{"formula": "TeS", "sg": "P1", "xc": "DFT (r2SCAN)", "remark": "signs depend on the cell's orientation", "second-harmonic generation coefficient d23 [pm/V]": -12.7, "second-harmonic generation coefficient d32 [pm/V]": 12.7, "second-harmonic generation coefficient d31 [pm/V]": -9.57, "second-harmonic generation coefficient d33 [pm/V]": -3.31}